rock-salt EuTe (Fm-3m) / r²SCAN+D3 / magnetic moment 3.50 μB per atom
boron trichloride (P6_3/m) / r²SCAN+D4 / magnetic moment 0.00 μB per atom
KSnAs (P63mc) / vdW-DF3-opt2 / magnetic moment 0.00 μB per atom
Mg3In2O6 (C2/m) / r2SCAN / magnetic moment 0.00 μB per atom
Al3CoRe4 (P4/mmm) / r2SCAN / magnetic moment 0.04 μB per atom
Al2CuNaTe4 (I-42m) / HSEsol / magnetic moment 0.00 μB per atom
Cu2BaTe2 (I4/mmm) / r2SCAN / magnetic moment 0.00 μB per atom
Ta2SiTe2 (R3m) / r2SCAN / magnetic moment 0.00 μB per atom